Calculated properties

At the DFT (r2SCAN) level, AcCdIO<sub>6</sub> (space group P312, no. 149) shows an effective mass of electrons of 0.50 m_e.

At the r²SCAN+rVV10 level, MgCdZn<sub>2</sub>Se<sub>4</sub> (space group I-42m, no. 121) shows an effective mass of electrons of 0.15 m_e.